DFT results

- Ca6Si2O in P21/c, no. 14, Hf(Ca) (site 1 of 3), 1 out of 24: DFT-r2SCAN substitution energy E_sub 1.8 eV
- Ag5Al3 in R3m, Li substituting for Ag (site 4 of 5), 1 in 20: DFT-r2SCAN substitution energy E_sub -0.4 eV
- A15 Cr3Rh, Ru(Rh), 1 out of 8: TPSS (remark: doubtful: it includes the strain energy of another functional's geometry) substitution energy E_sub 0.0 eV
- ZnO in P3m1, no. 156, Al(Zn) (site 4 of 5), 1 out of 15: r²SCAN+D3(BJ)-ATM substitution energy E_sub -2.7 eV
- infinite-layer SrCuO2 in P4/mmm, no. 123, W(Cu), 1 out of 8: DFT-PBEsol substitution energy E_sub -2.4 eV
- Sr2Bi2O2Se3 in C2/m, no. 12, S(Se) (10-fold site), 1 out of 9: DFT-HSE06 substitution energy E_sub -0.1 eV
- cubic perovskite BaZrO3, Sc(Ba), 1 out of 8: MACE-MPA-0+D3(BJ) (machine-learned potential) substitution energy E_sub 0.9 eV
- Ba2BiNbO6 in C2/m, no. 12, Sn(Bi), 1 out of 4: PET-OMAD-S+D3(BJ) (machine-learned potential) substitution energy E_sub -0.9 eV
- In4Te2SeS in R3m, no. 160, Al(In) (site 1 of 4), 1 out of 16: r²SCAN+D3(BJ) substitution energy E_sub -0.1 eV
- ε-In2S3, As(S), 1 out of 18: DFT-PBEsol substitution energy E_sub 2.1 eV
- LiLaC2N4 in P21/m, no. 11, Na(Li), 1 out of 4: DFT (LDA) (remark: doubtful: it includes the strain energy of another functional's geometry) substitution energy E_sub 0.8 eV
- La5Ni5Cu2 in C2/m, Ca substituting for La (11-fold site), 1 in 15: WC (remark: doubtful: it includes the strain energy of another functional's geometry) substitution energy E_sub 0.5 eV